Simulation summary

Task: estimate the G₀W₀@r²SCAN + r²SCAN relaxation energies result for interstitial Ta in 3C-SiC (F-43m) (remark: a lower state may be missing; spin-orbit coupling matters here, and is left out; less sure for a partly filled d or f shell; an unsure finite-size correction; a charge may not be stable; not converged with the cell's size; not checked against measurements).
Answer: (+4/+5) thermodynamic transition level above the valence band edge 0.32 eV and (+3/+4) thermodynamic transition level above the valence band edge 0.45 eV

Q: What does DD-r²SCAN give for the (Cl_O–N_O) defect complex in m-ZrO2 (lowest-energy configuration for each charge state) (remark: its two charges lie on unlike sites or axes; not checked against measurements)?
A: The (-1/0) thermodynamic transition level above the valence band edge is 5.41 eV, the pressure coefficient of the energy separation from the VBM up to the (0/-1) level is 14 meV/GPa and the pressure coefficient of EC − ε(0/-1) is -12 meV/GPa.

Task: estimate the r²SCAN with HSE06 band edges result for the Cr_i defect in rhombohedral BaTiO3 (remark: a lower state may be missing; less sure for a partly filled d or f shell; an unsure finite-size correction; a charge may not be stable; the host's gap is unsure).
Answer: (+4/+5) thermodynamic transition level above the valence band edge 0.88 eV and (+4/+5) thermodynamic transition level below the conduction band edge 3.08 eV

Q: What does r²SCAN give for the Ge_N defect in beta-Si3N4 (3-fold Si-coordinated N site, mean distance 1.74 Å, total magnetic moment 0 μB for q = +3 and 1 μB for q = +2, metastable configuration for q = +2) (remark: it has rearranged away from the named sites; one charge is never the lowest (negative U); this method missed its lab check)?
A: The (+2/+3) thermodynamic transition level above the valence band edge is 0.40 eV and the (+2/+3) thermodynamic transition level below the conduction band edge is 4.59 eV.